compound  case  functional  remark  result
added nitrogen atom in amorphous Ru₈₀P₂₀  single cell, highest saddle point on the lowest-barrier percolation path, Ru neighbors at 1.87, 1.89 and 1.93 Å  DFT (r2SCAN)  a learned potential made the glass  partial charge on nitrogen from Bader analysis -0.95 e; approximate partial molar volume of nitrogen (per atom) 10.3 Å³; Δr_max over all host atoms (found for Ru) 0.56 Å
zircon-type HfSiO₄  (Si_Hf + N_O) complex, charge +1, atom: N with 1 O at 1.52 Å and 2 Si at 1.80 to 1.86 Å, part of the defect  DFT (r2SCAN)  -  N Bader charge q (ground state) -1.25 e